Simulation summary

At the r2SCAN+rVV10 level, an unsupported 8-cation-layer (011) slab cleaved from ferroelectric o-ZrO₂ (Pca21) (polar axis: c, adsorbed H₂O: 1 per face, cell area: 38 Å²) (remark: not checked against measurements; it may have no barrier to the lower form; only metastable) shows a mean M–(μ_2-O) bond distance on the face with negative bound charge of 2.03 Å, an average Bader charge of O bonded to 2 cations at the negative polar face of -1.27 e, a mean M–(μ_3-O) bond distance on the face with negative bound charge of 2.10 Å, an average Bader charge of O bonded to 3 cations at the negative polar face of -1.30 e, an average cation–OH bond length for 1-fold coordinated OH on the negative polar surface of 1.96 Å and an average Bader charge of OH coordinated to 1 cation on the negatively polarized surface of -0.62 e.
According to r2SCAN, a Ga atom (bonded to 4 O; 3.48 Å from the defect) at interstitial H (charge +1; as a hydroxyl; nearest metals Ga at 2.3 Å, Zn at 2.5 Å, Zn at 2.7 Å, In at 2.8 Å and In at 3.5 Å) in amorphous InGaZnO₄ generated with a cooling rate of 270 K/ps (remark: such values missed their lab check; a learned potential made the glass; includes a lasting rearrangement of the glass) has a nuclear quadrupole coupling constant C_Q of ⁷¹Ga of -16.3 MHz and an asymmetry parameter of the nuclear quadrupole interaction of 0.52.